Calculated properties

According to r2SCAN+U, LiNi₂FeO₄ (P4₁22) has a volume of 9.1 Å³ per atom.
According to HSEsol, MgBe₅N₄ (R3m) has a volume of 7.1 Å³ per atom.
At the r2SCAN+U level, RbCrF₃ (P3₁21) shows a volume of 15.2 Å³ per atom.
At the r2SCAN+rVV10 level, Tl₂HgTe₂ (P2₁/c) shows a volume of 34.7 Å³ per atom.